Computed values

Crystal	Symmetry	Theory	Remark	Result
SrCaCuO3	Imm2	HSE	-	computed minimum direct band gap 3.53 eV
C$_{11}$H$_{7}$O$_{3}$Re	P$\bar{1}$	HSE	-	computed minimum direct band gap 4.61 eV; computed E$_{g}$^SOC 4.58 eV; computed direct band gap with SOC 4.58 eV
CsPr(SeO$_{4}$)$_{2}$	P$\bar{3}$	HSE	4f levels left out	computed minimum direct band gap 6.18 eV
Cs2BiPuO6	Fm-3m	HSE	-	computed minimum direct band gap 2.52 eV
C$_{14}$H$_{20}$CuN$_{4}$O$_{12}$Zn	P$\bar{1}$	HSE	-	computed minimum direct band gap 2.67 eV
C16H14N2NiO5	P-1	HSE	-	computed minimum direct band gap 3.45 eV
Ba$_{2}$CuP$_{2}$	C2/m	HSE	-	computed minimum direct band gap 0.32 eV; computed E$_{g}$^SOC 0.32 eV; computed direct band gap with SOC 0.32 eV
Rb6Zn2O5	C2/m	HSE	-	computed minimum direct band gap 2.90 eV; computed E$_{g}$^SOC 2.79 eV
FrBaNbS$_{4}$	P2$_{1}$/m	HSE	-	computed minimum direct band gap 3.29 eV; computed E$_{g}$^SOC 3.18 eV; computed direct band gap with SOC 3.28 eV
PbGe$_{2}$O$_{6}$	P$\bar{3}$1m	HSE	-	computed minimum direct band gap 1.74 eV; computed E$_{g}$^SOC 1.68 eV; computed direct band gap with SOC 1.77 eV
Nd2H2I3Br	P3m1	HSE	4f levels left out	computed minimum direct band gap 4.03 eV; computed E$_{g}$^SOC 3.66 eV; computed direct band gap with SOC 3.87 eV
C$_{30}$H$_{44}$S$_{4}$	P$\bar{1}$	HSE	-	computed minimum direct band gap 3.61 eV; computed E$_{g}$^SOC 3.54 eV